With r2SCAN, we obtain for Br_i diffusion in tetragonal Ru2Al3 [I4/mmm, #139] (transition state (highest barrier) for (001) in-plane diffusion, Br surrounded by 5 Al and 1 Ru, host Ru off its lattice positions) a Bader charge on Br of -1.24 e and a Bader atomic volume of bromine of 18.8 Å^3.
With r2SCAN on r2SCAN+rVV10 geometries, we obtain for a Br atom (bonded to C of the surface; accepting an H bond from O) of reacted HBr (split into CH3Br (with CH3 from the slab, with no bond to the surface) and H (on O)) on OCH3-terminated α-cristobalite SiO2(101) (4.9 OCH3/nm²) (0.61 nm⁻² coverage) (remark: other products may be lower) a Bader charge on Br in the ground state of -0.18 e, an atoms-in-molecules (AIM) charge on Br with the core vacancy present and its charge counted of 0.39 e and a number of electrons gained by the adsorbate on core-hole formation from Bader analysis, which overestimates the charge transfer of 0.43.